DFT results

1. HfNi2Si2 (P4/nmm): LDA N(E) within ~0.2 eV of E_F 0.438 states/eV per atom